DFT results

r²SCAN run on amorphous InGaZnO4 of low density (5.53 g/cm³), Zn atom (bonded to 4 O; 3.24 Å from the defect) at interstitial H (charge -1; as H on metal; nearest metals Zn at 1.7 Å, Ga at 1.8 Å, Zn at 2.2 Å, Ga at 2.9 Å and Ga at 3.1 Å) (remark: not checked against measurements; a learned potential made the glass; usually not the lowest form at this charge; without the cell's charged background, about 0.2 eV higher per unit of positive charge; with the core hole its sign may differ) finished: Zn 1s binding energy shift in the initial-state approximation, relative to the Zn mean in the pristine film = 0.09 eV, change in the atom's initial-state Zn 1s binding energy on introducing the defect = -0.02 eV